Simulation summary

Formula	Space group	experiment	Functional	Speed of sound (longitudinal, polycrystalline) [km/s]	Polycrystalline shear wave velocity [km/s]	θD from elastic constants [K]
Cu3Au-type AuAg3	-	-	CHGNet 0.3.0 (machine-learned potential)	2.998	1.206	155.2
ZrSi	Fm-3m	-	LDA	6.106	3.161	397.5
lithium zinc nitride (LiZnN)	P-43m, #215	-	PBE	6.386	3.771	570.2
ZnO	F-43m	ZnO (P63mc): longitudinal speed of sound 6350 m/s, Debye temperature 419 K (298 K, from elastic constants, sound velocities); ZnO (wurtzite, P63mc): transverse speed of sound 2945 m/s, or 2.945 km/s	MACE-MPA-0 (machine-learned potential)	5.827	2.759	399.0